Computed values

formula, space group, system, functional, remark, EA [eV], expt.
silica, I4₁/amd, "(100) surface, 7.0 Å thick film", HSE06@PBE, -, 2.2, "SiO2 (amorphous): electron affinity = 0.9 eV (300 K, approximate)"
SnGePI, -, sheet, DFT-PBE, -, 4.0, -
Si₃H, -, "sheet, Br substitution at the outermost H sites", WC, -, 4.4, -
zinc metastannate, C2/m, "(001) surface, 22.9 Å thick film", PBE0+D3(BJ), -, 5.5, -
2H-aluminum phosphide, -, "(101̄0) surface, 13.5 Å thick film", DFT-r2SCAN, -, 3.9, -
polar orthorhombic zirconia, -, "(100) surface, 10.5 Å thick film", DFT-PBE, -, 3.6, ZrO2 (phase not stated): electron affinity = 2.07 eV
SrLi₄CTe, R3m, "(112̄0) surface, 6.4 Å thick film", DFT (LDA), "doubtful: the cells may differ in a second way, such as a distortion that only some of them made, so their differences needn't come from the stated change", 2.4, -
cubic diamond (carbon), -, "(110) surface, film thickness: 6.3 Å, termination: H", DFT-HSE06, -, 0.9, -
CdZnO₂, P3m1, "(112̄0) surface, 6.8 Å thick film", DFT (LDA), -, 5.0, -
2H-tungsten ditelluride, -, "sheet, N = 3 layers", MS2, -, 3.8, -
1T-HfSe2, P-3m1, "sheet, 3 layers", DFT (LDA), -, 5.4, -
ScIn2AlN4, Cm, "(010) surface, 8.5 Å film", DFT-PBEsol, -, 3.7, -